DFT results

orthorhombic Bi(SO4)F (C222_1, orthorhombic) | HSE06 | calculated E_gap: 4.8 eV
triclinic PuO2(OH)2·H2O (P1, triclinic) | r²SCAN+rVV10 | calculated E_gap: 1.4 eV
tetragonal Cs2BaGe4 (I-42m, tetragonal) | HSE06 | calculated E_gap: 0.8 eV
Ir2InBi2 (P63/mmc) | r2SCAN | calculated E_gap: 0.0 eV
orthorhombic CaBe4O5 (Cmc2_1, orthorhombic) | HSE06 | calculated E_gap: 7.1 eV
tetragonal BaLaFeO4 (I4mm, tetragonal) | HSE06 | calculated E_gap: 3.5 eV
Na2Mg3Cl8 (R-3m) | HSE06 | calculated E_gap: 6.7 eV
hexagonal MnCo6Sb (P-6m2, hexagonal) | r2SCAN | calculated E_gap: 0.0 eV